{"compound": "monoclinic P21/c Hf0.75Zr0.25O2 with 6.25% cation-site Mg doping and 3.12% of O sites vacant for charge compensation", "system": "stress-free, one quasi-random Hf23Zr7Mg2O62 cell", "method": "HSE06 on r²SCAN+rVV10 geometries", "remark": "not checked against measurements", "energy relative to the polar o-phase (Pca2_1) [meV per formula unit]": -69.1}
{"compound": "ZrSiO4", "space_group": "I41/amd", "system": "P on Si's site, charge -2, spin 1/2, about C1 symmetry, nucleus: O with 1 Si at 1.66 Å and 2 Zr at 2.08 to 2.31 Å, 2.87 Å from the atom with the most spin", "method": "r²SCAN on HSE06 geometries", "remark": "this charge is never the stable one", "net unpaired spin inside the atomic Voronoi polyhedron [electrons]": 0.015}